[r2SCAN] amorphous indium zinc oxide with an atomic In:Zn ratio of 1:3, Zn atom (bonded to 5 O; 3.78 Å from the defect) at an O vacancy holding one H (charge -1; as H on metal; the missing O was bonded to 2 In and 2 Zn; nearest metals Zn at 1.8 Å, In at 2.0 Å, In at 2.3 Å, Zn at 2.4 Å and Zn at 3.3 Å) (remark: such values missed their lab check; a learned potential made the glass; it may ionize in a larger cell; metals trap two of the electrons, and in HSE06 such forms are almost never as stable as charge +1): quadrupole coupling C_Q of ⁶⁷Zn = -19.7 MHz, field-gradient asymmetry η = 0.55
[RPBE on r²SCAN+rVV10 geometries] short-circuited Ru(0001)/Hf₀.₅Zr₀.₅O₂(111)/Ru(0001) capacitor with a polar Pca2_1 film, 6 cation planes thick, ordered alloy, hcp Ru strained to fit the film, abrupt single-domain model, polarization counted from cubic fluorite, with 1/2 O removed and 1/2 F added for each outermost cation at its top interface, at the bottom electrode (remark: the same calculation in r2SCAN+rVV10 missed its lab check; includes any change in the interface's bonding): change in the electron barrier on polarization switching (pointing away from the electrode minus toward it) = -0.24 eV
[scalar-relativistic MP2] neutral Ge atom interacting with a neutral Se atom in vacuum, lowest-energy state found, zero impact parameter, as a function of c.m. collision energy (remark: not checked against measurements): distance of closest approach (at 1 eV) = 1.632 Å, distance of closest approach (at 3 eV) = 1.582 Å, distance of closest approach (at 10 eV) = 1.463 Å, distance of closest approach (at 30 eV) = 1.280 Å, distance of closest approach (at 100 eV) = 1.027 Å, distance of closest approach (at 300 eV) = 0.807 Å
[B2GP-PLYP-D3(BJ)//ωB97X-D3(BJ)] gas-phase dissociation ZnEt(OH) → Zn(OH) + C2H5 (remark: not checked against measurements): bond dissociation energy at 0 K = 2.92 eV
[harmonic transition-state theory on r²SCAN+rVV10//rev-vdW-DF2] the reaction SiHF3* → SiHF2* + F* on Si-terminated hexagonal MoSi2(10-11) (remark: the same calculation in rev-vdW-DF2 missed its lab check on barriers; the surface itself rearranges; a pose with a barely broken bond is lower): log10 of the backward rate constant in s⁻¹ (300 °C, per site at unit coverages) = 2.5
[r2SCAN] Hf₀.₅Zr₀.₅O₂:Er (Pca2₁, 18.8% cation-site substitution, 4.69% of O sites vacant for charge balance), zero external stress, random alloy modelled by one Hf₁₃Zr₁₃Er₆O₆₁ SQS (remark: not checked against measurements; the polar phase is strongly distorted; a more distorted form of the stress-free polar phase is lower): Hill bulk modulus = 200 GPa, Hill shear modulus = 88 GPa
[r2SCAN] cubic Nb in Im3̄m, #229, under (123)[111̄] shear, all other stress components relaxed (remark: the structure may change to another form before the highest stress): distance between the Nb-Nb neighbours that the load stretches most (at 17.5% shear strain) = 3.155 Å, distance between the Nb-Nb neighbours that the load stretches most (at 21% shear strain) = 3.204 Å, distance between the Nb-Nb neighbours that the load stretches most (at 24.5% shear strain) = 3.250 Å, distance between the Nb-Nb neighbours that the load stretches most (at 26.2% shear strain) = 3.268 Å
[r²SCAN+rVV10] Ta₃N₅ glass, reaction Ta-N + H2O → Ta-OH + H-N of one molecule with one Ta-N bond, for one representative 1.91 Å Ta–N bond, attacked Ta coordinated by 4 N, leaving N by 3 Ta, at 109° and 133° to the breaking bond (remark: a learned potential made the glass; other bonds change too; the molecule splits at another bond first; the attacked bond doesn't fully break): zero-point correction to the reaction energy (from the free gas and the empty glass) = 0.12 eV
[ωB97M-V//ωB97X-D3(BJ)] dissociation of GaF₂(OH)⁻ into GaF(OH) and F⁻ in the gas phase (remark: not checked against measurements): dissociation energy at 0 K = 3.23 eV
[LAK on r²SCAN geometries] amorphous Ga-Zn oxide (Ga:Zn = 2:1), Ga atom (neighbours O at 1.84, 1.86, 1.96 and 1.99 Å; nearest metal Zn at 2.58 Å; 1.98 Å from the defect) at an O vacancy (charge +1; the missing O was bonded to 1 Ga and 2 Zn; nearest metals Zn at 1.5 Å, Ga at 2.0 Å, Zn at 2.8 Å, Ga at 3.0 Å and Zn at 3.1 Å) (remark: not checked against measurements; a learned potential made the glass; the isotropic part lacks core polarization; this form is never the stable one in HSE06): isotropic ⁶⁹Ga hyperfine coupling = 635 MHz, principal ⁶⁹Ga hyperfine value (smallest in size) = 583 MHz, principal ⁶⁹Ga hyperfine value (middle in size) = 584 MHz, principal ⁶⁹Ga hyperfine value (largest in size) = 739 MHz
[optB88-vdW//rev-vdW-DF2] dissociation of Ru(TMM)(CO)₃* into Ru(CO)₃* and TMM* on Ru(0001), tmm: trimethylenemethane (remark: the same calculation in rev-vdW-DF2 missed its lab check; DFT didn't follow the whole path): activation barrier from the adsorbed reactant = 0.49 eV, energy of the transition state relative to the gas-phase reactant = -2.72 eV
[TASK] V_O near the HfO₂/Si(001) interface, depth 5.2 Å in a-HfO₂ from interface 2, the lower face of Si(001), with 3 Hf nearest neighbours (remark: one site in one model; one charge is only metastable; the glass itself may hold the carrier; the same calculation in HSE06 missed its lab check): transition level above valence band of Si (+1/0) = 1.06 eV